DFT results

| Formula | Method | ν_+(¹⁴N) [MHz] |
|---|---|---|
| SD-Li2PO2N | r2SCAN+rVV10 | 2.522 |